Computed values

crystal	functional	remark	result	lab value
PdCoO₂(01-12)/SnSe(100) [Pnma]	r2SCAN+rVV10	this method failed a lab check: work of separation	work of separation 0.72 J/m²	-
CuInS₂(110)/Si(110) heterostructure	HSE06	-	valence offset (film less substrate) -0.55 eV	the interface of Si with CuInS2: valence band offset 0.08 eV (in size, core-level XPS)
Fm-3m Ir2P(111) on P63mc InN(10-10)	r2SCAN+rVV10	this method failed a lab check: work of separation	work of separation 2.40 J/m²	-
NdS(100)/ZrGe(110)	r2SCAN+rVV10	-	work of separation 1.21 J/m²; shortest distance across 2.63 Å; contact potential -1.29 eV	-
ScRh₃ on BeTe(110)	r2SCAN with HSE06 band edges	this method failed its lab check	electron barrier 1.73 eV; hole barrier 0.68 eV	-
OsSi(100)/Na₂HgO₂(001) heterostructure	r2SCAN+rVV10 with HSE06 band edges	-	valence offset (film less substrate) 0.80 eV; conduction offset (film less substrate) -1.19 eV	-
Pna21 CdP2(100) on Fd-3m Ge(110)	r2SCAN+rVV10	-	work of separation 1.12 J/m²; shortest distance across 2.42 Å; interface dipole -0.74 eV	-
P212121 BaSiO3(001) on I-42d AgAlTe2(110)	r2SCAN+rVV10	-	work of separation 0.51 J/m²; shortest distance across 1.75 Å; interface dipole -1.80 eV	-
MoP(10-11) on InF₃(0001)	r2SCAN+rVV10 with HSE06 band edges	this method failed a lab check: a barrier's change between two metals on one substrate	electron barrier 0.50 eV; hole barrier 5.94 eV	-
single-layer WSSe (S side down) in contact with NbSe₂	r2SCAN+rVV10 with HSE06 band edges	this method failed a lab check: a barrier's change between two contacts, against spectra	electron barrier 1.451 eV; hole barrier 0.479 eV	-
In₀.₁₂₅Ga₀.₈₇₅Sb/InAs heterojunction, coherently strained to (001)-oriented GaSb	HSE06 + spin-orbit coupling	-	electron barrier from the first layer into the second -0.807 eV; hole barrier from the first layer into the second 0.616 eV; theoretical first layer's gap 0.453 eV; theoretical second layer's gap 0.263 eV	-
interface between crystalline Mo₃Pb and amorphous HfO₂, with 2 O/nm² at the interface	r2SCAN with HSE06 band edges	a learned potential made the glass; doubtful	hole barrier 3.784 eV	-
single-layer GaS in contact with Al(110)	r2SCAN+rVV10	-	unrelaxed work of separation 0.310 J/m²; spacing 2.984 Å; work function of the contact 4.010 eV; change of vacuum level on adding the sheet 0.028 eV	-
Pd(111)/scheelite-structured HfGeO₄(001)	r2SCAN+rVV10	this method failed a lab check: a work of adhesion's change between two substrates	work of separation 1.20 J/m²; work of adhesion (at most twice the metal's surface energy) 1.20 J/m²; contact angle 111 degrees	-
Ta(110) on CdZnTe₂(100) [zincblende (110)]	r2SCAN+rVV10 with HSE06 band edges	this method failed a lab check: a barrier's change between two metals on one substrate	electron barrier 0.05 eV; hole barrier 1.48 eV	-
Zn₂SnO₄(010) [spinel (110)]/cubic CdS(110) heterostructure	r2SCAN+rVV10 with HSE06 band edges	-	valence offset (film less substrate) -0.56 eV; conduction offset (film less substrate) 0.15 eV	-
BeCu on 3C-SiC(100)	r²SCAN	-	interface energy 2.09 J/m²	-
interface between crystalline Hf₃TiN₄ and amorphous Al₂O₃, with 7 O/nm² at the interface	r²SCAN	a learned potential made the glass	work function of the parted electrode 4.973 eV	-
MoP₂(010)/Ca₂SiO₄(110)	r2SCAN+rVV10	-	shortest distance across 2.95 Å; interface dipole 1.86 eV	-
Au(111)/fluorite-structured CoSi₂(110)	r2SCAN+rVV10	-	work of separation 2.65 J/m²; work of adhesion (at most twice the metal's surface energy) 2.45 J/m²; contact angle 0 degrees; spacing 2.12 Å	-
ScNi2Ga on diamond(001)	r2SCAN with HSE06 band edges	this method failed its lab check	electron barrier 4.19 eV; hole barrier 1.11 eV	-
Pb₂ZrTiO₆(110) [perovskite (100)]/MgS(100)	r2SCAN+rVV10	-	work of separation 0.77 J/m²; shortest distance across 2.12 Å; interface dipole -0.62 eV	-
Sc₃RuC₄ on AlSb(001)	r²SCAN	-	interface energy 0.16 J/m²	-
Pb(111) on Ti-ended TiB2(0001) (aluminium diboride structure)	r2SCAN+rVV10	-	work of separation 2.89 J/m²; work of adhesion (at most twice the metal's surface energy) 0.93 J/m²; contact angle 0 degrees; spacing 2.46 Å	-